First-principles data

1. hydroxylated wurtzite ZnO(0001), with 5.6 bridging OH per nm², after replacing 1.8 OH per nm² by Cl, reaction OH(surface) + HCl(g) → Cl(surface) + H2O(g), 1.08 nm² cell: rev-vdW-DF2//r2SCAN+rVV10 (remark: not checked against measurements; a rebuilt layer, which a real surface needn't reach; the polar slab has an unscreened field) average reaction energy from zero to this coverage -1.09 eV, average reaction energy from 0.9 per nm² to this coverage -1.05 eV
2. structurally rearranged OH-functionalized amorphous Al2O3 that has adsorbed 7.2 HCl molecules per square nanometer, reaction HCl(g) → HCl(surface, split or whole), in-plane supercell area: 1.11 nm2: HSE06//r2SCAN+rVV10 (remark: not checked against measurements; a rebuilt layer, which a real surface needn't reach; one patch of a glass that a learned potential made) average reaction energy from zero to this coverage -0.66 eV, average reaction energy from 5.4 per nm² to this coverage -0.18 eV
3. bare Al(111) following nitrogen adsorption, 14.5 × 10¹⁴ cm⁻² N added, reaction 1/2 N2(g) → N(surface), in-plane supercell area: 0.83 nm2: r2SCAN+rVV10 (remark: this method missed its lab check; a rebuilt layer, which a real surface needn't reach) average reaction energy from zero to this coverage -2.22 eV, average reaction energy from 10.9 per nm² to this coverage -2.76 eV
4. Si(111):H, one H on each top Si atom, after substituting I for 5.2 H per nm², reaction H(surface) + 1/2 I2(g) → I(surface) + 1/2 H2(g), in-plane supercell area: 1.15 nm2: r2SCAN+rVV10 (remark: this method missed its lab check on metals) average reaction energy from zero to this coverage -0.90 eV
5. rearranged form of bare monoclinic HfO2(001), after replacing 0.9 O per nm² by S, reaction O(surface) + H2S(g) → S(surface) + H2O(g), in-plane supercell area: 1.05 nm2: r2SCAN+rVV10 (remark: not checked against measurements) average reaction energy from zero to this coverage -0.37 eV
6. rearranged form of amorphous Si3N4 with NH2 and NH, after adsorbing 5.2 HCl per nm², reaction HCl(g) → HCl(surface, split or whole), 1.16 nm² cell: HSE06//r2SCAN+rVV10 (remark: not checked against measurements; a rebuilt layer, which a real surface needn't reach; its edge-sharing tetrahedra may be unusually reactive; one patch of a glass that a learned potential made) average reaction energy from zero to this coverage -1.23 eV, average reaction energy from 3.4 per nm² to this coverage -0.94 eV
7. bare Cu(100) following nitrogen adsorption, 15.8 × 10¹⁴ cm⁻² N added, reaction N(g) → N(surface), in-plane supercell area: 1.01 nm2: RPBE//r2SCAN+rVV10 (remark: r2SCAN+rVV10 missed its lab check; a rebuilt layer, which a real surface needn't reach) average reaction energy from zero to this coverage -3.72 eV
8. initially bare Si0.5Ge0.5(100), with buckled dimers (p(2×2)), after adsorbing 1.6 F per nm², reaction 1/2 F2(g) → F(surface), in-plane supercell area: 1.23 nm2: (RPA+rSE)@PBEsol//r2SCAN+rVV10 (remark: r2SCAN+rVV10 missed its lab check on metals; one random arrangement of the alloy) average reaction energy from zero to this coverage -4.58 eV
9. initially clean (10-10) surface of AlN after 2.2 N per nm² have each been replaced by 3 F, reaction N(surface) + 3 HF(g) → 3 F(surface) + NH3(g), in-plane supercell area: 0.93 nm2: r2SCAN+rVV10 (remark: not checked against measurements) average reaction energy from zero to this coverage -6.65 eV, average reaction energy from 1.1 per nm² to this coverage -6.23 eV
10. initially bare Mo(100), after adsorbing 7.6 S per nm², reaction H2S(g) → S(surface) + H2(g), 0.79 nm² cell: rev-vdW-DF2//r2SCAN+rVV10 (remark: r2SCAN+rVV10 missed its lab check; r2SCAN+rVV10's magnetism here may be an artefact) average reaction energy from zero to this coverage -2.97 eV
11. initially bare α-MoO3(010), after replacing 3.1 O per nm² by 2 F each, reaction O(surface) + F2(g) → 2 F(surface) + 1/2 O2(g), 1.29 nm² cell: r2SCAN+rVV10 (remark: not checked against measurements; a rebuilt layer, which a real surface needn't reach; the slab may be too thin) average reaction energy from zero to this coverage -3.55 eV
12. surface obtained from bare monoclinic ZrO2(-111) by removing 0.8 O per nm² and filling the vacated sites with S, reaction O(surface) + 1/2 S2(g) → S(surface) + 1/2 O2(g), in-plane supercell area: 1.33 nm2: HSE06//r2SCAN+rVV10 (remark: not checked against measurements) average reaction energy from zero to this coverage 1.12 eV